HSE06-D3(BJ)//r²SCAN+rVV10 predicts that the reaction O-H* + O-Hf(NEtMe)3* → (O)2Hf(NEtMe)2* + HNEtMe (later ligand exchange; following O-H* + Hf(NEtMe)4 → O-Hf(NEtMe)3* + HNEtMe; the grafted Hf is bonded to two O of the surface) on OH-terminated amorphous InGaZnO4 (6.9 OH/nm²) (surface supercell of 1.16 nm²) (remark: not checked against measurements; one patch of a glass that a learned potential made) has a reaction energy (to the separated products, at the best site found) of 1.00 eV.